First-principles data

When the (101) facet of tetragonal intermetallic Sc3Pd2 in P4/mmm (film thickness 12.8 Å) is calculated with DFT (PBEsol), the workfunction is 3.85 eV.

We ran v2-sregTM on the (311) facet of iridium (film thickness 13.9 Å) and found that its workfunction is 5.30 eV. In experiments on Ir (Fm-3m), the work function is 5.67 eV (one particular crystal face).

When the (001) facet of monoclinic CoNi2Se4 (cobalt nickel selenide) in C2/m (film thickness 15.9 Å) is calculated with BEEF-vdW, the workfunction is 5.45 eV.

When the (110) facet of tetragonal intermetallic Fe3Co2Ni in P4mm (film thickness 5.2 Å) is calculated with r2SCAN meta-GGA, the workfunction is 4.62 eV.

When a (001) film of Mn3Co2 (about 9 Å thick ({11-21} on the underlying hexagonal axes), with Ni for the outermost Co) is calculated with BEEF-vdW (remark: doubtful), the workfunction is 4.61 eV.

We ran HISS on a (100)-oriented film of intermetallic ZrPd2Al5 (~10 Å thick, indexed on the ordered crystal's axes, outermost Al replaced by Ga) and found that its workfunction is 4.58 eV.

When the (110) facet of cubic intermetallic RhAuCuZn in F-43m (film thickness 6.4 Å) is calculated with HSE12s (remark: doubtful), the workfunction is 4.74 eV.

We ran HSE06 hybrid DFT on the (10-10) facet of hexagonal intermetallic Sc3Pt2Ga3 in P-62m (film thickness 6.1 Å) and found that its workfunction is 3.45 eV.

We ran r2SCAN meta-GGA on the (10-10) surface of TiCu2 in P63/mmc (8.3 Å film) and found that its workfunction is 3.91 eV.

When the (10-10) facet of trigonal intermetallic Mg3Y2Au4 in P-3m1 (film thickness 8.2 Å) is calculated with HSE06 hybrid DFT (remark: doubtful: the cells may differ in a second way, such as a distortion that only some of them made, so their differences needn't come from the stated change), the workfunction is 3.41 eV.

When the (110) facet of tetragonal ordered Mg0.5Zn0.5Sc in P4/mmm (film thickness 4.7 Å) is calculated with HSE06 hybrid DFT, the workfunction is 3.51 eV.

We ran vdW-DF-cx on the (100) facet of tetragonal intermetallic MgHf2Ni2 in P4/mbm (film thickness 10.8 Å) and found that its workfunction is 3.95 eV.

When the (100) facet of tetragonal intermetallic MgPdAu6 in I4/mmm (film thickness 10.0 Å) is calculated with r2SCAN meta-GGA, the workfunction is 4.78 eV.

When the (0001) facet of trigonal intermetallic Ba2Sr7 in P-3m1 (film thickness 12.3 Å) is calculated with HISS, the workfunction is 2.55 eV.

We ran optB86b-vdW on the (11-20) facet of hexagonal intermetallic NbCu2 in P6/mmm (film thickness 8.5 Å) and found that its workfunction is 4.96 eV.

We ran DFT (PBEsol) on the (100) surface of Pt5NiGeSi2 in I-4m2 (7.8 Å film) and found that its workfunction is 5.05 eV.